Simulation summary

Q: What does PET-OMAD-S (machine-learned potential) give for CaHgIn<sub>10</sub> in #191?
A: The lowest ω<sub>opt</sub>(Γ) (< 0 if imaginary) is -43.93 cm⁻¹.

Task: estimate the PET-OMat-S (machine-learned potential) result for TaW in #65.
Answer: lowest ω<sub>opt</sub>(Γ) (< 0 if imaginary) 130.3 cm⁻¹

Q: What does MACE-MPA-0+D3(BJ) (machine-learned potential) give for CuP<sub>2</sub>SbSe<sub>6</sub> in #5?
A: The lowest ω<sub>opt</sub>(Γ) (< 0 if imaginary) is -64.01 cm⁻¹.

Task: estimate the r2SCAN+rVV10 result for trigonal Se (biaxially strained by -3.6% in the (0001) plane) (remark: doubtful: it relaxed to a cell whose proportions differ from the given one's by over 8%).
Answer: lowest ω<sub>opt</sub>(Γ) (< 0 if imaginary) 119.1 cm⁻¹

Task: estimate the PET-OMAD-S (machine-learned potential) result for HfTiZr<sub>2</sub>O<sub>8</sub> in #71.
Answer: lowest ω<sub>opt</sub>(Γ) (< 0 if imaginary) 55.57 cm⁻¹

Q: What does bond-order (force field) give for ordered Cd<sub>0.5</sub>Zn<sub>0.5</sub>Te in #160 (biaxially strained by -2.4% in the (0001) plane)?
A: The lowest ω<sub>opt</sub>(Γ) (< 0 if imaginary) is 60.98 cm⁻¹.

Q: What does Stillinger-Weber (force field) give for Cd<sub>3</sub>ZnSeTe<sub>3</sub> in #160?
A: The lowest ω<sub>opt</sub>(Γ) (< 0 if imaginary) is 39.62 cm⁻¹.

Task: estimate the GFN1-xTB (tight binding) result for ordered Ga<sub>0.5</sub>Al<sub>0.5</sub>P in #156 (under an applied pressure of 4 GPa).
Answer: lowest ω<sub>opt</sub>(Γ) (< 0 if imaginary) 61.43 cm⁻¹